Q: What does r2SCAN give for In4GeS3 (space group I4/mmm)?
A: The ΔH_f is -0.45 eV atom⁻¹.

Task: estimate the r2SCAN+rVV10 result for trigonal HfSe2Te2Ti (space group P3m1).
Answer: ΔH_f -1.15 eV atom⁻¹